Calculated properties

Formula	System	Functional	Remark	Result
a-In–Ga–Zn–O with cation ratio In:Ga:Zn = 2:1:1	O atom (neighbours Ga at 1.89 Å (which has 3 O), Zn at 1.98 Å (4 O), In at 2.09 Å (5 O); 2.6 Å from the defect) at an O vacancy (charge 0; the missing O was bonded to 2 In and 1 Ga; nearest metals Ga at 1.6 Å, In at 1.7 Å, In at 2.2 Å, Zn at 3.8 Å and In at 3.9 Å)	r2SCAN	such values missed their lab check; a learned potential made the glass	¹⁷O quadrupole coupling constant (C_Q) 5.88 MHz; EFG asymmetry parameter η 0.64
one absorbed water molecule (undissociated or split into a hydroxyl pair) in amorphous InGaZnO4 prepared at a cooling rate of 270 K/ps	at a site beside a void where it rests at charge 0 as two hydroxyls, with O bonded to Ga at 1.97 Å, In at 2.31 Å, In at 2.33 Å, and O bonded to Ga at 1.94 Å, In at 2.22 Å	DD-PBE0	a learned potential made the glass; not checked against measurements, and a related check on crystals missed; one site in one model	energy difference ΔE (two hydroxyls minus intact molecule) -0.47 eV